Simulation summary

| Crystal | Symmetry | Method | Result |
|---|---|---|---|
| AgCd2InS4 | I-42m | r2SCAN+rVV10 | first-neighbor distance r(In–S) 2.47 Å; first-neighbor distance r(Cd–S) 2.53 Å; first-neighbor distance r(Ag–S) 2.55 Å |
| antiperovskite Li$_3$OBr | - | r2SCAN | first-neighbor distance r(Li–O) 1.98 Å; first-neighbor distance r(Li–Br) 2.80 Å |